Calculated properties

transition-state theory on optB88-vdW//r2SCAN+rVV10 predicts that the reaction O-H* + Ru(tmm)(CO)3 → O-Ru(CO)3(tmm·H)* (Ru(tmm)(CO)3 = tricarbonyl(trimethylenemethane)ruthenium) at a full inhibitor layer of bis(dimethylamino)dimethylsilane (bound by SiMe2(NMe2)2 + H* → SiC4H12N* + C2H7N; 1.9 per nm²) on disordered RuO₂ layer on Ru(0001), with 3.8 OH per nm² (a model of ruthenium's native oxide) (1.57 nm² supercell, gas pressure 10 Pa) (remark: not checked against measurements; from a constrained structure, not a true saddle; its electronic state is in doubt; one patch of a glass that a learned potential made; other bonds change too; the product can fall back, so it assumes a further step that takes 1 s; the true top may be higher; with estimated vibrations) has a base-10 logarithm of the per-site net rate in s⁻¹ at 150 °C, assuming no competing reactions of -21.9, a base-10 logarithm of the per-site net rate in s⁻¹ at 250 °C, assuming no competing reactions of -20.4 and a base-10 logarithm of the per-site net rate in s⁻¹ at 350 °C, assuming no competing reactions of -19.4.
transition-state theory on ωB97M-V//r2SCAN+rVV10 predicts that the reaction O-H* + Hf(MeCp)2Me(OMe) → O-Hf(MeCp)2Me* + MeOH (Hf(MeCp)2Me(OMe) = methoxo(methyl)bis(methylcyclopentadienyl)hafnium) at a full inhibitor layer of bis(dimethylamino)dimethylsilane (bound by SiMe2(NMe2)2 + H* → SiC4H12N* + C2H7N; 1.7 per nm²) on amorphous HfO2 with 6.7 OH per nm² (1.19 nm² cell, gas at 10 Pa) (remark: not checked against measurements; a product has no bond to the surface, and might desorb; a surface atom is drawn up, over an unknown barrier; from a constrained structure, not a true saddle; one patch of a glass that a learned potential made; with estimated vibrations) has a base-10 logarithm of the per-site net rate in s⁻¹ at 150 °C, assuming no competing reactions of -19.6, a base-10 logarithm of the per-site net rate in s⁻¹ at 250 °C, assuming no competing reactions of -15.8 and a base-10 logarithm of the per-site net rate in s⁻¹ at 350 °C, assuming no competing reactions of -13.3.
transition-state theory on r2SCAN+rVV10 predicts that the reaction [C4H9O3P]H* + MoCl5 → [C4H9O3P]MoCl4* + HCl at a full inhibitor layer of butylphosphonic acid (bound by BuPO3H2 + OH* → PC4H10O3* + H2O; 3.4 per nm²), less one molecule per cell, on amorphous SiO₂ with 4.1 OH/nm² (1.45 nm² supercell, gas pressure 10 Pa) (remark: not checked against measurements; a chelated product may be lower; no saddle was found; one patch of a glass that a learned potential made; the products lie above the transition state; the slab has a lower form; with estimated vibrations) has a base-10 logarithm of the per-site net rate in s⁻¹ at 250 °C, assuming no competing reactions of 1.3, a base-10 logarithm of the per-site net rate in s⁻¹ at 400 °C, assuming no competing reactions of 3.1 and a base-10 logarithm of the per-site net rate in s⁻¹ at 550 °C, assuming no competing reactions of 3.0.
transition-state theory on r2SCAN+rVV10 gives the reaction N-H* + Hf(MeCp)2Me2 → N-Hf(MeCp)Me2* + MeCpH (Hf(MeCp)2Me2 = dimethylbis(methylcyclopentadienyl)hafnium) on (3 NH₂ + 1 NH₃) per 4 top Al atoms on AlN(0001) (1.00 nm² supercell, gas pressure 10 Pa) (remark: this method missed its lab check on sticking probabilities; a higher saddle may lie on the way; a lower path may exist; crowded by its periodic images; the polar slab has an unscreened field; with estimated vibrations) a base-10 logarithm of the per-site net rate in s⁻¹ at 150 °C, assuming no competing reactions of -24.6, a base-10 logarithm of the per-site net rate in s⁻¹ at 250 °C, assuming no competing reactions of -20.3, a base-10 logarithm of the per-site net rate in s⁻¹ at 350 °C, assuming no competing reactions of -17.4 and a base-10 logarithm of the per-site net rate in s⁻¹ at 450 °C, assuming no competing reactions of -15.2.
transition-state theory on r2SCAN+rVV10 predicts that the reaction MoCl5 → MoCl4* + Cl* at a full inhibitor layer of butanethiol (bound by BuSH + OH* → C4H9S* + H2O; 4.1 per nm²), less one molecule per cell, on a-MoO₃ surface (4.1 OH nm⁻²) representing the native oxide of molybdenum (1.46 nm² supercell, gas pressure 10 Pa) (remark: not checked against measurements; a product has no bond to the surface, and might desorb; a structure isn't fully relaxed; a surface atom is drawn up, over an unknown barrier; from a constrained structure, not a true saddle; may be too low, as electrons probably enter the slab's coarsely sampled conduction band; one patch of a glass that a learned potential made; the product can fall back, so it assumes a further step that takes 1 s; with estimated vibrations) has a base-10 logarithm of the per-site net rate in s⁻¹ at 250 °C, assuming no competing reactions of -1.4, a base-10 logarithm of the per-site net rate in s⁻¹ at 400 °C, assuming no competing reactions of -3.4 and a base-10 logarithm of the per-site net rate in s⁻¹ at 550 °C, assuming no competing reactions of -5.3.
transition-state theory on rev-vdW-DF2//r2SCAN+rVV10 predicts that the reaction Mo(CO)6 → Mo(CO)5* + CO* at a full inhibitor layer of HCOOH (bound by HCOOH → CHO2* + ½ H2; 7.2 per nm²), less one molecule per cell, on bare Mo(110) (1.54 nm² cell, gas at 10 Pa) (remark: not checked against measurements; from a constrained structure, not a true saddle; the inhibitors move aside, over an unknown barrier; the top may be a constrained point on the way into the layer; with estimated vibrations) has a base-10 logarithm of the per-site net rate in s⁻¹ at 150 °C, assuming no competing reactions of -17.1, a base-10 logarithm of the per-site net rate in s⁻¹ at 250 °C, assuming no competing reactions of -14.3 and a base-10 logarithm of the per-site net rate in s⁻¹ at 350 °C, assuming no competing reactions of -12.3.
transition-state theory on optB88-vdW//r2SCAN+rVV10 predicts that the reaction AlMe2(OiPr) → AlMe2* + OiPr* (AlMe2(OiPr) = isopropoxodimethylaluminium) on clean (111) facet of Cu (0.88 nm² supercell, gas pressure 10 Pa) (remark: r2SCAN+rVV10 missed its lab check on sticking probabilities; the product can fall back, so it assumes a further step that takes 1 s; with estimated vibrations) has a base-10 logarithm of the per-site net rate in s⁻¹ at 150 °C, assuming no competing reactions of -9.2, a base-10 logarithm of the per-site net rate in s⁻¹ at 250 °C, assuming no competing reactions of -9.5, a base-10 logarithm of the per-site net rate in s⁻¹ at 350 °C, assuming no competing reactions of -10.3 and a base-10 logarithm of the per-site net rate in s⁻¹ at 450 °C, assuming no competing reactions of -10.9.
transition-state theory on rev-vdW-DF2//r2SCAN+rVV10 gives the reaction [C4H10O3P]* + Ru(tmm)(CO)3 → [C4H10O3P]Ru(tmm)(CO)2* + CO (Ru(tmm)(CO)3 = tricarbonyl(trimethylenemethane)ruthenium) at a full inhibitor layer of butylphosphonic acid (bound by BuPO3H2 + OH* → PC4H10O3* + H2O; 5.6 per nm²) on Cu2O(100) with 5.6 bridging OH per nm² (a model of copper's native oxide) (1.43 nm² cell, gas at 10 Pa) (remark: not checked against measurements; from a constrained structure, not a true saddle; the final products' energy is unknown; with estimated vibrations) a base-10 logarithm of the per-site net rate in s⁻¹ at 150 °C, assuming no competing reactions of -82.1, a base-10 logarithm of the per-site net rate in s⁻¹ at 250 °C, assuming no competing reactions of -66.5 and a base-10 logarithm of the per-site net rate in s⁻¹ at 350 °C, assuming no competing reactions of -56.0.